| Compound | Symmetry | Case | Functional | Remark | Result |
|---|---|---|---|---|---|
| Sc4Ru3Si | - | thin (110)-oriented layer, thickness ≈ 9 Å, indices referred to the ordered cell, Ir substituted for the outermost Ru | HSE03 | doubtful | density of states within about 0.2 eV of the Fermi energy 0.528 states/eV per atom |
| tetragonal Mg4AgCu | I422 | (100) facet, film thickness 13.0 Å | HISS | - | density of states within about 0.2 eV of the Fermi energy 0.379 states/eV per atom |
| WB | - | thin (100)-oriented layer, roughly 10 Å in thickness, outermost W sites occupied by Fe | hybrid DFT (HSE06) | - | density of states within about 0.2 eV of the Fermi energy 0.257 states/eV per atom; spin polarisation of the electronic states near the Fermi level -5.52 %; highest spin moment of any atom 2.796 μ_B |
| MgRh2 | - | thin (10-10)-oriented layer, roughly 13 Å in thickness, outermost Mg sites occupied by In | DFT (r2SCAN) | - | density of states within about 0.2 eV of the Fermi energy 0.754 states/eV per atom |
| tetragonal Y3Pd2Al | P4/mmm | - | DFT (PBEsol) | - | density of states within about 0.2 eV of the Fermi energy 0.641 states/eV per atom |
| ScAuAg | - | thin (100)-oriented layer, roughly 9 Å in thickness, outermost Ag sites occupied by Cu | HISS+SOC | - | density of states within about 0.2 eV of the Fermi energy 0.358 states/eV per atom |
| Ti2Co | - | thin (001)-oriented layer, approx. thickness: 10 Å, orientation: {100} (parent cubic basis), substitution: Nb for outermost Ti | DFT (r2SCAN) | - | density of states within about 0.2 eV of the Fermi energy 1.075 states/eV per atom; spin polarisation of the electronic states near the Fermi level 5.27 %; highest spin moment of any atom 1.525 μ_B |
| Al | - | thin (10-11)-oriented layer, roughly 11 Å in thickness, outermost Al sites occupied by In | DFT (PBEsol) | - | density of states within about 0.2 eV of the Fermi energy 0.499 states/eV per atom |
| hexagonal Mg3Pd | P63/mmc | (11-20) facet, film thickness 11.5 Å | SCAN+rVV10 | doubtful | density of states within about 0.2 eV of the Fermi energy 0.507 states/eV per atom |
| orthorhombic YScGe2 | Pmc21 | - | r2SCAN+D3(BJ)-ATM | - | density of states within about 0.2 eV of the Fermi energy 0.432 states/eV per atom |
| monoclinic Sc3PTe | P21/m | - | TM | - | density of states within about 0.2 eV of the Fermi energy 0.839 states/eV per atom |
| rhombohedral Sc4RhNi2 | R-3m | (0001) facet, film thickness 14.4 Å | DFT (PBEsol) | - | density of states within about 0.2 eV of the Fermi energy 0.616 states/eV per atom |
| tetragonal LaCoIrGe2 | I-4m2 | - | r2SCAN+rVV10 | - | density of states within about 0.2 eV of the Fermi energy 0.418 states/eV per atom |
| PdNb2S2Se4 | C2/m | - | r2SCAN+rVV10 | - | density of states within about 0.2 eV of the Fermi energy 0.157 states/eV per atom |
| monoclinic Ta2MoGe2Si4 | C2 | (001) facet, film thickness 6.6 Å | r2SCAN+SOC | - | density of states within about 0.2 eV of the Fermi energy 0.721 states/eV per atom |
| rhombohedral Ca4RhAg3 | R-3m | - | TM | - | density of states within about 0.2 eV of the Fermi energy 0.472 states/eV per atom |
| MnHfSb2 | P-3m1 | - | r2SCAN-L | - | density of states within about 0.2 eV of the Fermi energy 0.545 states/eV per atom; mean Fermi speed 4.694 10⁵ m/s; spin polarisation of the electronic states near the Fermi level 10.07 %; highest spin moment of any atom 3.406 μ_B |
| RhCo | P4mm | (110) surface, 7.4 Å film | BEEF-vdW | - | density of states within about 0.2 eV of the Fermi energy 1.543 states/eV per atom; spin polarisation of the electronic states near the Fermi level -29.67 %; highest spin moment of any atom 1.889 μ_B |
| orthorhombic Ca2Pd2Ag | Immm | (100) facet, film thickness 4.5 Å | r2SCAN+SOC | doubtful | density of states within about 0.2 eV of the Fermi energy 0.409 states/eV per atom |
| orthorhombic Ti2ZnGe3 | Amm2 | (010) facet, film thickness 9.1 Å | BEEF-vdW | - | density of states within about 0.2 eV of the Fermi energy 0.826 states/eV per atom |
| tetragonal Zr2Rh2Ag | P4/mbm | (100) facet, film thickness 7.5 Å | hybrid DFT (HSE06) | doubtful | density of states within about 0.2 eV of the Fermi energy 0.698 states/eV per atom |
| tetragonal SrPt2GaGe | P4/nmm | - | TM | - | density of states within about 0.2 eV of the Fermi energy 0.562 states/eV per atom |
| tetragonal MgNiP | P4/nmm | (100) facet, film thickness 9.4 Å | DFT (LDA) | - | density of states within about 0.2 eV of the Fermi energy 0.592 states/eV per atom |
| orthorhombic Ca3Ga2Ge2 | Immm | - | DFT (LDA) | - | density of states within about 0.2 eV of the Fermi energy 0.266 states/eV per atom |